ωB97X-D3(BJ) predicts that the reactant complex of the gas-phase oxidative addition CuCp + SiH2Cl2 → Cu(SiH2Cl)CpCl (2S+1 = 1) has a Si-Cl distance (bond that the reaction breaks) of 2.03 Å, a Si-Cl Mayer bond order (bond that the reaction breaks) of 1.19, a Cu-Si distance (bond that the reaction forms) of 2.30 Å, a Cu-Si Mayer bond order (bond that the reaction forms) of 0.58, a Cu-Cl distance (bond that the reaction forms) of 3.36 Å and a Cu-Cl Mayer bond order (bond that the reaction forms) of 0.02.